DFT results

- monoclinic Hf6Sc8ZnN15 (C2/m): DFT (r2SCAN) solar absorptance of a flat surface 42 %, luminous transmittance in daylight (10 nm film) 93 %, plasmonic figure of merit −ε′/ε″ at 633 nm 1.70, optical reflectivity at a wavelength of 633 nm 57 %, reflectance contrast between polarisations at 633 nm 19 points, a* − b* 65
- orthorhombic BaN4 (Pnma), wavelength: 532, thickness: 10: DFT (r2SCAN) solar absorptance of a flat surface 43 %, luminous transmittance in daylight (10 nm film) 86 %, width of the photon-energy range with indefinite permittivity 0.00 eV, reflectance contrast between polarisations at 532 nm 23 points
- cubic Ga4Co3 (Im-3m): DFT (r2SCAN) solar absorptance of a flat surface 45 %, luminous transmittance in daylight (10 nm film) 37 %, plasmonic figure of merit −ε′/ε″ at 555 nm 0.17, optical reflectivity at a wavelength of 555 nm 49 %
- CsCl-type GaCo: DFT (r2SCAN) solar absorptance of a flat surface 48 %, luminous transmittance in daylight (10 nm film) 30 %, plasmonic figure of merit −ε′/ε″ at 555 nm 0.00, optical reflectivity at a wavelength of 555 nm 47 %
- AlTa7N8 (Fm-3m): DFT (r2SCAN) solar absorptance of a flat surface 18 %, luminous transmittance in daylight (10 nm film) 27 %, plasmonic figure of merit −ε′/ε″ at 800 nm 1.61, optical reflectivity at a wavelength of 800 nm 86 %, reflectance contrast between polarisations at 800 nm 0 points
- tetragonal Fe2Ti2Ba2As4O (I4/mmm): DFT (r2SCAN) solar absorptance of a flat surface 61 %, luminous transmittance in daylight (10 nm film) 35 %, plasmonic figure of merit −ε′/ε″ at 633 nm 0.00, optical reflectivity at a wavelength of 633 nm 40 %, a* − b* -4.0
- Fe3O2(O2)3 (R-3m): DFT (r2SCAN) solar absorptance of a flat surface 69 %, luminous transmittance in daylight (10 nm film) 55 %, plasmonic figure of merit −ε′/ε″ at 633 nm 0.00, optical reflectivity at a wavelength of 633 nm 32 %, ⟨ε_2^inter⟩ (λ = 800–2500 nm) 8.6, ⟨σ_abs⟩/V over the 700–1350 nm band for a small sphere in H₂O 8.1 μm² per μm³
- MnCo2Ga4 (P4/mmm): DFT (r2SCAN) solar absorptance of a flat surface 45 %, luminous transmittance in daylight (10 nm film) 19 %, plasmonic figure of merit −ε′/ε″ at 300 nm 0.00, optical reflectivity at a wavelength of 300 nm 41 %
- LaCu3O4 (Pm-3n): DFT (r2SCAN) solar absorptance of a flat surface 75 %, luminous transmittance in daylight (10 nm film) 74 %, plasmonic figure of merit −ε′/ε″ at 633 nm 0.00, optical reflectivity at a wavelength of 633 nm 14 %, ⟨ε_2^inter⟩ (λ = 800–2500 nm) 8.5, ⟨σ_abs⟩/V over the 700–1350 nm band for a small sphere in H₂O 12.8 μm² per μm³
- MgIr2O6 (P321): DFT (r2SCAN) solar absorptance of a flat surface 56 %, luminous transmittance in daylight (10 nm film) 59 %, plasmonic figure of merit −ε′/ε″ at 633 nm 0.03, optical reflectivity at a wavelength of 633 nm 34 %, ⟨ε_2^inter⟩ (λ = 800–2500 nm) 23.9, ⟨σ_abs⟩/V over the 700–1350 nm band for a small sphere in H₂O 13.9 μm² per μm³